| Formula | Space group | Case | Functional | Remark | Result |
|---|---|---|---|---|---|
| Ga3BN3P | P3m1 | (11-20) surface, 6.4 Å film | WC | - | electron affinity 3.89 eV |
| CaMnNiP2 | I-4m2 | (100) surface, 5.7 Å film | LDA | - | net moment 0.23 μB/atom |
| Mn5Fe3 | Cmmm | neutral Fe vacancy (VFe) (next to 4 Fe and 8 Mn), 32-atom simulation cell | r2SCAN+rVV10 | doubtful: the result may owe much to the strain of another method's geometry | density of states within about 0.4 eV of the Fermi level 0.887 states/eV per atom; spin polarisation near the Fermi level -16.58 %; net spin moment of the cell 99.16 μB; largest spin moment on one atom 3.549 μB |
| Mg2HfO4 | C2/m | - | r2SCAN+rVV10 | doubtful: it includes the strain energy of another functional's geometry | energy of formation -3.36 eV/atom |